4H-SiC, substitutional Ag on the Si site (Ag_Si), 4H polytype, charge -1, spin 1, on the hexagonal site of Si, about C3v symmetry, nucleus: C with 3 Si at 1.83 to 1.84 Å and 1 Ag at 2.14 Å, with the most spin, mean of 3 alike by r2SCAN on HSE06 geometries → atomic spin population (Voronoi partitioning) 0.368 electrons
tetragonal rutile SnO2, Ta–vacancy defect pair (Ta_Sn–V_Sn), charge -2, spin 1/2, about C1 symmetry, nucleus: Ta with 6 O at 1.82 to 2.15 Å, part of the defect, 5.03 Å from the atom with the most spin by PBEsol on HSE06 geometries → atomic spin population (Voronoi partitioning) 0.000 electrons
indium phosphide (InP), Cd–Cd defect pair (Cd_In–Cd_In), charge -1, spin 1/2, about C2v symmetry, nucleus: In with 4 P at 2.54 to 2.57 Å, 4.88 Å from the atom with the most spin, mean of 4 alike by PBEsol on HSE06 geometries (remark: probably depends on the cell's size) → atomic spin population (Voronoi partitioning) 0.000 electrons
gallium phosphide (GaP), Te–vacancy defect pair (Te_P–V_P), charge +1, spin 1/2, about C1 symmetry, nucleus: P with 4 Ga at 2.35 to 2.43 Å, 5.78 Å from the atom with the most spin by DD-PBE0 on HSE06 geometries (remark: this charge is never the stable one) → atomic spin population (Voronoi partitioning) 0.027 electrons
baddeleyite-type HfO2, Sr–vacancy defect pair (Sr_Hf–V_O), charge -1, spin 1/2, on the O site with 3 Hf at a mean 2.08 Å, about C1 symmetry, nucleus: Hf with 7 O at 2.03 to 2.25 Å, 3.52 Å from the atom with the most spin by PBEsol on HSE06 geometries → atomic spin population (Voronoi partitioning) 0.007 electrons
indium gallium zinc oxide (InGaZnO4) (space group No. 10), substitutional Re on the Ga site (Re_Ga), Ga and Zn ordered in rows, charge +2, spin 1, about Cs symmetry, nucleus: In with 6 O at 2.13 to 2.25 Å, 3.69 Å from the atom with the most spin, mean of 2 alike by DD-PBE0 on HSE06 geometries → atomic spin population (Voronoi partitioning) 0.005 electrons
sinoite (Si2N2O), Al–P defect pair (Al_Si–P_Si), charge +1, spin 1/2, about C1 symmetry, nucleus: P with 1 O at 1.52 Å and 3 N at 1.64 to 1.65 Å, part of the defect, 4.05 Å from the atom with the most spin by HSE06 → atomic spin population (Voronoi partitioning) 0.000 electrons
gallium nitride (GaN), Mn–F defect pair (Mn_Ga–F_i), charge +2, spin 1/2, about Cs symmetry, nucleus: Ga with 4 N at 1.93 to 1.99 Å, 3.19 Å from the atom with the most spin, mean of 2 alike by r2SCAN on HSE06 geometries (remark: may be spin-contaminated) → atomic spin population (Voronoi partitioning) 0.009 electrons
monoclinic ZrO2 (space group P21/c), Si on Zr's site next to Si on Zr's site, charge -1, spin 1/2, about C1 symmetry, nucleus: Si with 4 O at 1.64 to 1.67 Å, part of the defect, 5.87 Å from the atom with the most spin by DD-PBE0 on HSE06 geometries (remark: this charge is never the stable one) → atomic spin population (Voronoi partitioning) 0.000 electrons
hexagonal La2O3 (space group No. 164), F–vacancy defect pair (F_O–V_O), charge -1, spin 1, on the O site with 6 La at a mean 2.73 Å and the O site with 4 La at a mean 2.39 Å, about Cs symmetry, nucleus: F with 6 La at 2.67 to 2.95 Å and 3 O at 2.96 to 3.06 Å, part of the defect, 4.91 Å from the atom with the most spin by PBEsol on HSE06 geometries → atomic spin population (Voronoi partitioning) 0.024 electrons
beta-Si3N4 (space group No. 176), substitutional Rh on the Si site (Rh_Si), charge -1, spin 1, about C1 symmetry, nucleus: Si with 4 N at 1.68 to 1.77 Å, 2.85 Å from the atom with the most spin by PBEsol on HSE06 geometries → atomic spin population (Voronoi partitioning) 0.007 electrons
diamond cubic Si (space group Fd-3m), As on Si's site next to S on Si's site, charge 0, spin 1/2, about Cs symmetry, nucleus: Si with 4 Si at 2.36 to 2.37 Å, 5.88 Å from the atom with the most spin, mean of 2 alike by PBEsol on HSE06 geometries (remark: the cell is far too small for this state) → atomic spin population (Voronoi partitioning) 0.008 electrons
hafnium zirconium oxide (HfZrO4) (space group No. 7), W–H defect pair (W_Hf–H_i), polar orthorhombic phase, Hf and Zr in alternate (001) planes, charge -1, spin 1, about C1 symmetry, nucleus: Zr with 7 O at 2.04 to 2.26 Å, 3.41 Å from the atom with the most spin by r2SCAN on HSE06 geometries → atomic spin population (Voronoi partitioning) 0.008 electrons
zinc-blende SiGe (space group No. 216), substitutional Pd on the Si site (Pd_Si), an ordered alloy, charge -1, spin 1/2, about C1 symmetry, nucleus: Si with 4 Ge at 2.40 to 2.41 Å, 3.79 Å from the atom with the most spin by HSE06 (remark: not the lowest state that a search found; the ground state is unsure; sensitive to the k-mesh) → atomic spin population (Voronoi partitioning) 0.046 electrons, net s-electron spin within the atom's projector augmented-wave sphere 0.004 electrons, integrated p spin density inside the atomic PAW sphere 0.011 electrons, d-orbital spin population in the atom's PAW sphere 0.003 electrons
quartz (SiO2) (space group No. 154), substitutional Ir on the Si site (Ir_Si), charge -2, spin 1/2, about C1 symmetry, nucleus: O with 1 Si at 1.58 Å and 1 Ir at 2.05 Å, part of the defect, 2.05 Å from the atom with the most spin by r2SCAN on HSE06 geometries → atomic spin population (Voronoi partitioning) -0.004 electrons
gallium arsenide (GaAs), W in an interstitial position (W_i), charge +3, spin 3/2, about Td symmetry, nucleus: Ga with 4 As at 2.37 to 2.53 Å and 1 W at 2.69 Å, 2.69 Å from the atom with the most spin, mean of 4 alike by DD-PBE0 on HSE06 geometries → atomic spin population (Voronoi partitioning) 0.038 electrons